We ran PET-OMat-S (machine-learned potential) on W₃Te₄ (R-3) and found that its formation enthalpy is -0.1 eV/atom.
We ran HSE on CaMg₂P₂O₈ (P-3) and found that its formation enthalpy is -2.8 eV/atom.
When an ultrathin sheet of HfVS₂Se₂ (Cm) (1 layer) is calculated with rVV10, the formation enthalpy is -1.0 eV/atom.
When Ta₂Re₄W (C2/m) is calculated with r²SCAN, the formation enthalpy is -0.1 eV/atom.
We ran GGA-PBEsol on Sc₅RhIn₄ (P4/mmm) and found that its formation enthalpy is -0.6 eV/atom.
When Sb₆S₃Se₂Te₄ (Cm) is calculated with r2SCAN+D3(BJ), the formation enthalpy is -0.2 eV/atom.
We ran GGA-PBEsol on Ti₆CoCu (I4/mmm) and found that its formation enthalpy is -0.1 eV/atom.
When W₃Mo₂Ni (Amm2) is calculated with HSE (remark: doubtful: it includes the strain energy of another functional's geometry), the formation enthalpy is 0.2 eV/atom.
We ran r²SCAN on a sheet of Cu2VS4 (P-42m) (1 layer) (remark: doubtful: it includes the strain energy of another functional's geometry) and found that its formation enthalpy is -0.6 eV/atom.
When PtPdGe₂ (Pmn2₁) is calculated with DFT-LDA (remark: doubtful: it includes the strain energy of another functional's geometry), the formation enthalpy is -0.5 eV/atom.
We ran PET-OMat-S (machine-learned potential) on Ba₃NiRu₂Ir₃Sb₄As₂ (C2) and found that its formation enthalpy is -0.5 eV/atom.
We ran GGA-PBEsol on AgCu (Cmmm) and found that its formation enthalpy is 0.1 eV/atom.
When BaRuO₄ (P2₁/c) is calculated with r2SCAN+rVV10, the formation enthalpy is -1.8 eV/atom.
When CrGaSe₃ (Cmc2₁) is calculated with r2SCAN+rVV10, the formation enthalpy is -0.8 eV/atom.
We ran GGA-PBEsol on RuAg6IrPd (Imm2) and found that its formation enthalpy is 0.3 eV/atom.
We ran r2SCAN+SOC on Ca8Y (I4/mmm) (remark: doubtful: it includes the strain energy of another functional's geometry) and found that its formation enthalpy is 0.1 eV/atom.
When AgAlSTe (I2₁2₁2₁) is calculated with AM05, the formation enthalpy is -0.4 eV/atom.
When Hf4SeSTe6 (P3m1) is calculated with GGA-PBEsol (remark: doubtful: it includes the strain energy of another functional's geometry), the formation enthalpy is -1.0 eV/atom.
We ran r2SCAN+D3(BJ) on Cu2Ge3O8 (C2/m) (remark: not the ground state; doubtful: it includes the strain energy of another functional's geometry) and found that its formation enthalpy is -1.4 eV/atom.
We ran r²SCAN on In₅P₂Sb₃ (Immm) and found that its formation enthalpy is 0.0 eV/atom.
We ran GGA-PBEsol on Si₂CSn (Ama2) and found that its formation enthalpy is 0.4 eV/atom.
We ran HSE on Cs₂Mg₂Zn₆As₃P₃ (C2) (remark: doubtful: it includes the strain energy of another functional's geometry) and found that its formation enthalpy is -0.5 eV/atom.
When Sr3Zr2PbO9 (P-3m1) is calculated with MACE-MPA-0 (machine-learned potential), the formation enthalpy is -2.8 eV/atom.
When Cs₂CeIBr₅ (Cm) is calculated with SevenNet-l3i5 (machine-learned potential), the formation enthalpy is -1.8 eV/atom.
When Pt₅AgZn₆ (Cmmm) is calculated with r²SCAN, the formation enthalpy is -0.5 eV/atom.
We ran HSE on TaNb₆C₂N₅ (P-6m2) and found that its formation enthalpy is -1.0 eV/atom.
We ran DFT-LDA on TiGeO4 (I41/a) (remark: doubtful: it includes the strain energy of another functional's geometry) and found that its formation enthalpy is -2.6 eV/atom.
When Cs2SiF2Br2Cl2 (Fmmm) is calculated with r²SCAN, the formation enthalpy is -2.2 eV/atom.
When AlNbO₄ (C2/c) is calculated with MS2 (remark: doubtful: it includes the strain energy of another functional's geometry), the formation enthalpy is -3.0 eV/atom.
When Al₅As₂Sb₃ (Cm) is calculated with PET-MAD-S 1.6+D3(BJ) (machine-learned potential), the formation enthalpy is -0.3 eV/atom.
We ran r²SCAN on CdIn₄As₄Se (R3m) and found that its formation enthalpy is -0.5 eV/atom.
When Zr5Te3S (Cm) is calculated with GGA-PBEsol, the formation enthalpy is -1.0 eV/atom.